| Formula | Symmetry | System | Method | Remark | E_f [eV atom⁻¹] | experiment |
|---|---|---|---|---|---|---|
| CdHf₂ | No. 139 | - | MACE-MPA-0 (machine-learned potential) | - | -0.09 | - |
| Zr2NbMn8Al | P3m1 | - | SevenNet-0 (machine-learned potential) | - | -0.20 | - |
| CdMgCs₂Br₆ | No. 164 | - | PET-MAD-S 1.6+D3(BJ) (machine-learned potential) | - | -1.89 | - |
| Al₄PAs₃ | No. 8 | - | LDA | doubtful: it includes the strain energy of another functional's geometry | -0.49 | - |
| W₃Ta | No. 166 | - | PBE | - | -0.07 | - |
| SnGeSi₄O₁₂ | No. 5 | - | r2SCAN+D3(BJ)-ATM | - | -2.56 | - |
| WC-type molybdenum monophosphide | - | - | PBEsol | doubtful: it includes the strain energy of another functional's geometry | -0.76 | - |
| Ni₂PtPdIr₄Si₈ | No. 8 | - | LAK | doubtful: it includes the strain energy of another functional's geometry | -0.57 | - |
| GaLiCs₂HF₅ | No. 8 | - | LDA | - | -2.60 | - |
| GeIn2Te4 | R-3m | - | PET-OMat-S (machine-learned potential) | doubtful: it includes the strain energy of another functional's geometry | -0.20 | - |
| Rh₅Y | No. 191 | - | SevenNet-l3i5 (machine-learned potential) | - | -0.31 | - |
| Ga₂TeSe | No. 156 | 2D form, thickness 1 layer | PBEsol+D3(BJ) | - | -0.27 | - |
| Al₃GaZn₅MgO₁₂ | No. 8 | - | MACE-MPA-0 (machine-learned potential) | - | -2.20 | - |
| ScNaKCsF₆ | No. 47 | - | PET-MAD-S 1.6 (machine-learned potential) | - | -3.56 | - |
| Sn₆Ge₈Si₃C₃ | No. 6 | - | RPBE | doubtful: it includes the strain energy of another functional's geometry | 0.45 | - |
| SbI₃Cl₅F₃ | No. 1 | - | PBE+D3(BJ) | - | -1.01 | - |
| Ga₆TeSe₃S₂ | No. 8 | - | LDA | doubtful: it includes the strain energy of another functional's geometry | -0.57 | - |
| InBiSe₃ | No. 11 | - | PBEsol+D3 | doubtful: it includes the strain energy of another functional's geometry | -0.44 | - |
| NaBa3N | P63/mmc | - | PET-OMat-S (machine-learned potential) | - | -0.29 | - |
| Sn₃GeSe₈ | No. 164 | - | optB86b-vdW | doubtful: it includes the strain energy of another functional's geometry | -0.30 | - |
| GaAl3O6 | Pm | - | PBE | doubtful: it includes the strain energy of another functional's geometry | -2.57 | - |
| wurtzite ZnS | P63mc | - | WC | - | -0.82 | ZnS (phase not stated): formation enthalpy -205.6 kJ/mol (298 K) |
| Pb₂Rb₂Cl₃IBr₂ | No. 25 | - | r²SCAN | - | -1.56 | - |
| BiSb₅Te₅Se | No. 156 | - | SevenNet-l3i5 (machine-learned potential) | doubtful: it includes the strain energy of another functional's geometry | -0.13 | - |